First-principles data

SrCuF4 [I4/mcm] by r2SCAN+U (on a learned potential's structures, which DFT didn't relax again where its forces were small, with any size correction from that potential's own relaxations) => 3D F vacancy migration barrier 0.837 eV
layered perovskite Rb2NiF4 by r2SCAN (on a learned potential's structures, which DFT didn't relax again where its forces were small, with any size correction from that potential's own relaxations) (remark: here with no correction for the supercell's size) => 3D F vacancy migration barrier 1.195 eV
Rb2AlF5 [P4/mmm] by r2SCAN (on a learned potential's structures, which DFT didn't relax again where its forces were small, with any size correction from that potential's own relaxations) => 3D F vacancy migration barrier 1.524 eV